DFT results

## Li3ClI2 (Imm2), +1.5% biaxial strain in the (001) plane, other dimensions held
GGA-PBEsol results
theoretical band gap: 4.03 eV

## Cd2SnSiAsSb3 (P1)
evGW0@r2SCAN results
theoretical band gap: 0.48 eV

## CaAgSeCl (R-3m), (0001) plane strained biaxially by +1.5%
DFT-LDA results
theoretical band gap: 1.39 eV

## TaWN2 (Pmn2_1)
rMS-RPBEl results
theoretical band gap: 0.00 eV